Simulation summary

crystal	symmetry	functional	result
Co3Te4	No. 12	DFT (r2SCAN)	mean Bader basin volume V_Bader of Co 12.2 Å3; mean Bader basin volume V_Bader of Te 26.6 Å3
Hf3Ni2Ge3	Cmcm	DFT (r2SCAN)	mean Bader basin volume V_Bader of Hf 14.8 Å3; mean Bader basin volume V_Bader of Ni 13.8 Å3; mean Bader basin volume V_Bader of Ge 18.4 Å3
Cu2Au3Zn2	No. 12	DFT (r2SCAN)	mean Bader basin volume V_Bader of Cu 11.9 Å3; mean Bader basin volume V_Bader of Au 19.7 Å3; mean Bader basin volume V_Bader of Zn 12.2 Å3
Ba3Sr8Ca3	No. 12	DFT (r2SCAN)	mean Bader basin volume V_Bader of Ba 53.1 Å3; mean Bader basin volume V_Bader of Sr 54.0 Å3; mean Bader basin volume V_Bader of Ca 66.4 Å3
Ba3CeRe2N8	No. 164	DFT (r2SCAN)	mean Bader basin volume V_Bader of Ba 25.0 Å3; mean Bader basin volume V_Bader of Ce 16.1 Å3; mean Bader basin volume V_Bader of Re 12.7 Å3; mean Bader basin volume V_Bader of N 16.9 Å3
Na3FeO3	Cc	r²SCAN+U	mean Bader basin volume V_Bader of Na 9.1 Å3; mean Bader basin volume V_Bader of Fe 10.1 Å3; mean Bader basin volume V_Bader of O 19.5 Å3
Pt19Ge12	No. 5	DFT (r2SCAN)	mean Bader basin volume V_Bader of Pt 19.0 Å3; mean Bader basin volume V_Bader of Ge 12.9 Å3
RhCuSb6	No. 12	r²SCAN+rVV10	mean Bader basin volume V_Bader of Rh 19.9 Å3; mean Bader basin volume V_Bader of Cu 14.8 Å3; mean Bader basin volume V_Bader of Sb 27.8 Å3
Sc4Ir3In	No. 123	DFT (r2SCAN)	mean Bader basin volume V_Bader of Sc 10.2 Å3; mean Bader basin volume V_Bader of Ir 26.4 Å3; mean Bader basin volume V_Bader of In 22.7 Å3
Cu9GaAl2	No. 123	DFT (r2SCAN)	mean Bader basin volume V_Bader of Cu 13.1 Å3; mean Bader basin volume V_Bader of Ga 12.8 Å3; mean Bader basin volume V_Bader of Al 7.2 Å3
Ag2AlSnSe4	No. 82	r²SCAN+rVV10	mean Bader basin volume V_Bader of Ag 23.8 Å3; mean Bader basin volume V_Bader of Al 6.5 Å3; mean Bader basin volume V_Bader of Sn 25.8 Å3; mean Bader basin volume V_Bader of Se 33.8 Å3
Y2RhGa3	No. 8	DFT (r2SCAN)	mean Bader basin volume V_Bader of Y 15.9 Å3; mean Bader basin volume V_Bader of Rh 24.6 Å3; mean Bader basin volume V_Bader of Ga 20.6 Å3
CaCr3(P2O7)2	No. 14	r²SCAN+U	mean Bader basin volume V_Bader of Ca 13.2 Å3; mean Bader basin volume V_Bader of Cr 10.2 Å3; mean Bader basin volume V_Bader of P 2.8 Å3; mean Bader basin volume V_Bader of O 14.5 Å3
Ba2TaO4	I4/mmm	r²SCAN+rVV10	mean Bader basin volume V_Bader of Ba 40.2 Å3; mean Bader basin volume V_Bader of Ta 8.9 Å3; mean Bader basin volume V_Bader of O 15.1 Å3
Na2C6O6S2Cl4·2H2O	No. 14	r²SCAN+rVV10	mean Bader basin volume V_Bader of Na 8.6 Å3; mean Bader basin volume V_Bader of H 2.0 Å3; mean Bader basin volume V_Bader of C 9.1 Å3; mean Bader basin volume V_Bader of O 17.6 Å3; mean Bader basin volume V_Bader of S 5.0 Å3; mean Bader basin volume V_Bader of Cl 24.9 Å3
Ti3Te3S	No. 11	DFT (r2SCAN)	mean Bader basin volume V_Bader of Ti 11.1 Å3; mean Bader basin volume V_Bader of Te 34.3 Å3; mean Bader basin volume V_Bader of S 21.6 Å3
Fr2KAmF6	Fm-3m	DFT (r2SCAN)	mean Bader basin volume V_Bader of Fr 41.5 Å3; mean Bader basin volume V_Bader of K 18.4 Å3; mean Bader basin volume V_Bader of Am 17.9 Å3; mean Bader basin volume V_Bader of F 17.9 Å3
Mn2AlC	No. 194	DFT (r2SCAN)	mean Bader basin volume V_Bader of Mn 11.1 Å3; mean Bader basin volume V_Bader of Al 13.7 Å3; mean Bader basin volume V_Bader of C 9.2 Å3
MgNbPd4	No. 12	DFT (r2SCAN)	mean Bader basin volume V_Bader of Mg 5.5 Å3; mean Bader basin volume V_Bader of Nb 13.5 Å3; mean Bader basin volume V_Bader of Pd 18.6 Å3
K5CdF8	I-4	DFT (r2SCAN)	mean Bader basin volume V_Bader of K 17.9 Å3; mean Bader basin volume V_Bader of Cd 13.8 Å3; mean Bader basin volume V_Bader of F 14.9 Å3
Sr3GeS4	No. 47	r²SCAN+rVV10	mean Bader basin volume V_Bader of Sr 18.4 Å3; mean Bader basin volume V_Bader of Ge 19.8 Å3; mean Bader basin volume V_Bader of S 32.4 Å3
SrPdAgGe2	No. 119	DFT (r2SCAN)	mean Bader basin volume V_Bader of Sr 18.6 Å3; mean Bader basin volume V_Bader of Pd 21.6 Å3; mean Bader basin volume V_Bader of Ag 20.4 Å3; mean Bader basin volume V_Bader of Ge 21.1 Å3
strontium chlorite	No. 68	r²SCAN+rVV10	mean Bader basin volume V_Bader of Sr 16.5 Å3; mean Bader basin volume V_Bader of Cl 17.1 Å3; mean Bader basin volume V_Bader of O 14.2 Å3
TiZnAl6	P4/mmm	DFT (r2SCAN)	mean Bader basin volume V_Bader of Ti 12.2 Å3; mean Bader basin volume V_Bader of Zn 16.6 Å3; mean Bader basin volume V_Bader of Al 16.3 Å3
trigallium heptachloride	No. 33	r²SCAN+rVV10	mean Bader basin volume V_Bader of Ga 15.6 Å3; mean Bader basin volume V_Bader of Cl 31.0 Å3
NiAlIrO6	No. 163	r²SCAN+U	mean Bader basin volume V_Bader of Ni 8.6 Å3; mean Bader basin volume V_Bader of Al 3.1 Å3; mean Bader basin volume V_Bader of Ir 10.1 Å3; mean Bader basin volume V_Bader of O 11.2 Å3
Co3Ni	No. 25	DFT (r2SCAN)	mean Bader basin volume V_Bader of Co 10.5 Å3; mean Bader basin volume V_Bader of Ni 10.8 Å3
C7H12ClNO6	No. 2	r²SCAN+rVV10	mean Bader basin volume V_Bader of C 8.8 Å3; mean Bader basin volume V_Bader of H 2.7 Å3; mean Bader basin volume V_Bader of O 17.0 Å3; mean Bader basin volume V_Bader of N 13.0 Å3; mean Bader basin volume V_Bader of Cl 30.1 Å3
nickel(IV) oxide	No. 194	r²SCAN+U+rVV10	mean Bader basin volume V_Bader of Ni 6.7 Å3; mean Bader basin volume V_Bader of O 12.6 Å3
ZnCo2SbO6	No. 1	r²SCAN+U	mean Bader basin volume V_Bader of Zn 9.2 Å3; mean Bader basin volume V_Bader of Co 8.6 Å3; mean Bader basin volume V_Bader of Sb 9.1 Å3; mean Bader basin volume V_Bader of O 11.8 Å3
Cs2KNp2S7	No. 139	r²SCAN+rVV10	mean Bader basin volume V_Bader of Cs 38.2 Å3; mean Bader basin volume V_Bader of K 22.4 Å3; mean Bader basin volume V_Bader of Np 17.6 Å3; mean Bader basin volume V_Bader of S 32.1 Å3
Sc2Ag2In	No. 127	DFT (r2SCAN)	mean Bader basin volume V_Bader of Sc 12.1 Å3; mean Bader basin volume V_Bader of Ag 25.5 Å3; mean Bader basin volume V_Bader of In 27.6 Å3